Calculated properties

ordered Ta0.5Nb0.5N (Imm2), O_N defect (next to 4 Nb and 2 Ta), 1 in 16 / r²SCAN / N(E) within ~0.4 eV of E_F: 0.080 states/eV per atom
WTiC2 (R-3m), Cl_C defect, 1 in 26 / LDA / N(E) within ~0.4 eV of E_F: 0.319 states/eV per atom
Zr4Co7Si6 (Im-3m), Pt substituting for Co (6-fold site), 1 in 14 / SCAN (remark: doubtful) / N(E) within ~0.4 eV of E_F: 0.405 states/eV per atom
IrNb3 (Pm-3n), W_Nb defect, 1 in 24 / rev-vdW-DF2 / N(E) within ~0.4 eV of E_F: 0.779 states/eV per atom
Sn2CGe (P-4m2), In substituting for Sn, 1 in 16 / r²SCAN / N(E) within ~0.4 eV of E_F: 0.171 states/eV per atom
CsCl-type CoSi (Pm-3m), Pt substituting for Co, 6.25% Pt / GGA-PBEsol / N(E) within ~0.4 eV of E_F: 0.725 states/eV per atom / spin polarization P close to the Fermi level: -31.54 % / M_tot per cell: 6.38 μB / max. atomic spin moment m_s: 0.459 μB
Mo3NbS8 (P-6m2), V_Mo (q = 0) defect (site 1 of 2), 36-atom cell / optB88-vdW (remark: doubtful) / N(E) within ~0.4 eV of E_F: 0.413 states/eV per atom
Ti5HfN6 (P2/m), W_Ti defect (site 3 of 3), 20% W / revPBE / N(E) within ~0.4 eV of E_F: 0.390 states/eV per atom
NiCo2RuSi8 (P4/mmm), Zn_Co defect, 1 in 4 / GGA-PBEsol / N(E) within ~0.4 eV of E_F: 0.287 states/eV per atom
SnPtSSe3 (P3m1), Cl substituting for Se (site 1 of 3), 1 in 12 / r2SCAN+rVV10 (remark: doubtful) / N(E) within ~0.4 eV of E_F: 0.200 states/eV per atom
ordered Sn0.25Si0.75 (P-6m2), V_Sn (q = 0) defect, 32-atom cell / r²SCAN / N(E) within ~0.4 eV of E_F: 0.141 states/eV per atom
NiAs-type CrTe, Br_Te defect, 16.7% Br / AM05 / N(E) within ~0.4 eV of E_F: 0.647 states/eV per atom / spin polarization P close to the Fermi level: 36.78 % / M_tot per cell: 22.7 μB / max. atomic spin moment m_s: 3.487 μB